Q: What does r²SCAN+U give for UO2Cl2 (Imma)?
A: The density is 3.17 g/cm³ and the energy above competing phases is 53 meV/atom.
Experimentally, UO2Cl2 (Pnma) has a density of 5.43 g/cm³.

Q: What does r²SCAN+U give for Li2MnGeO4 (Pmn2_1, no. 31)?
A: The density is 3.83 g/cm³ and the energy above competing phases is -29 meV/atom.

Q: What does r2SCAN give for Na2Pt3Tl2 (P6/mmm, no. 191)?
A: The density is 13.02 g/cm³, the energy above competing phases is 120 meV/atom, the cohesive energy is 3.53 eV/atom and the states at Fermi level is 0.32 per eV per atom.

Task: estimate the r²SCAN+rVV10 result for Ni(NH3)2Cl2 (C2/m, no. 12).
Answer: density 2.41 g/cm³, energy above competing phases -21 meV/atom and cohesive energy 3.51 eV/atom

Task: estimate the r2SCAN result for ScFeCo2 (Fm-3m).
Answer: density 6.84 g/cm³, cohesive energy 4.73 eV/atom and states at Fermi level 0.26 per eV per atom

Task: estimate the r2SCAN result for Li2MgF4 (R3m, no. 160).
Answer: density 2.72 g/cm³, energy above competing phases 56 meV/atom and cohesive energy 4.60 eV/atom

Task: estimate the r²SCAN+rVV10 result for TlBiO2 (P2_1/m, no. 11).
Answer: density 8.97 g/cm³ and cohesive energy 3.72 eV/atom

Q: What does r²SCAN+rVV10 give for AlOF (Pmmn, no. 59)?
A: The density is 3.53 g/cm³, the energy above competing phases is 73 meV/atom and the cohesive energy is 6.03 eV/atom.

Task: estimate the r2SCAN result for K3Fe2S4 (P1).
Answer: density 2.47 g/cm³, energy above competing phases 52 meV/atom and cohesive energy 3.71 eV/atom

Task: estimate the r²SCAN+rVV10 result for YBiTe3 (R3m, no. 160).
Answer: density 6.55 g/cm³, energy above competing phases 26 meV/atom and cohesive energy 3.83 eV/atom
In experiments on YBiTe3 (Bi2Te2S type, R-3m), the density is 6.7 g/cm³ (X-ray density).

Task: estimate the r2SCAN result for BiPtSe (P213).
Answer: density 11.66 g/cm³, energy above competing phases -22 meV/atom, cohesive energy 3.89 eV/atom and states at Fermi level 0.47 per eV per atom

Task: estimate the r2SCAN result for Ca2GdRuO6 (C2/m, no. 12).
Answer: density 5.47 g/cm³, energy above competing phases 50 meV/atom and cohesive energy 5.80 eV/atom